cubic F₆GeZn (Fm3̄m, No. 225)
functional: r2SCAN meta-GGA
second-order elastic constant C11: 208 GPa
second-order elastic constant C12: 45.5 GPa
second-order elastic constant C44: 23.0 GPa

TlHg2UCl6 (Fm-3m)
functional: r2SCAN+U
cell volume per atom: 37 Å³ per atom

orthorhombic AlAu₅Zn₂ (Pbam, No. 55)
functional: r2SCAN meta-GGA
L* value: 88
a*: 0.00
CIE 1976 b* coordinate: 2
C*ab: 2

monoclinic SbTe₄V (C2/m, No. 12)
functional: r2SCAN with spin–orbit coupling
V orbital magnetic moment (spin quantization axis along [0.52 0 1]): -0.026 Bohr magnetons
V orbital moment for magnetization along the b axis: -0.035 Bohr magnetons

orthorhombic Al₂Nb (Cmmm, No. 65)
functional: r2SCAN meta-GGA
ρλ along the worst axis: 16.6 ×10⁻¹⁶ Ω m²

triclinic C₁₄H₁₇BF₂N₄ (P1̄, No. 2)
functional: r2SCAN+rVV10
hole effective mass at 7° from [11̄1]: 1.1 m_0
mh at 12° to [100]: 22 m_0

tetragonal GeScSr (P4/nmm, No. 129)
functional: r2SCAN meta-GGA
net magnetization: 0.14 T
spin polarization at EF: 98 %

La3BiNSe (P21/m)
functional: r2SCAN+rVV10
ρλ along the worst axis: 51.7 ×10⁻¹⁶ Ω m²

monoclinic F₂OSe (P2₁, No. 4)
functional: r2SCAN+rVV10
me* (8° from [100]): 1.8 m_0
electron effective mass along b: 7.7 m_0
electron effective mass in a direction tilted 8 degrees from the perpendicular to the ab plane: 8.2 m_0

orthorhombic B₂K₃O₆Y (Pnnm, No. 58)
functional: HSE06 hybrid DFT
calculated electronic band gap: 4.9 eV

tetragonal Ca₂InPt (P4/mmm, No. 123)
functional: r2SCAN meta-GGA
ρλ along the worst axis: 14.4 ×10⁻¹⁶ Ω m²

tetragonal Ir₆NbTa (P4/mmm, No. 123)
functional: r2SCAN meta-GGA
ρλ along the worst axis: 14.4 ×10⁻¹⁶ Ω m²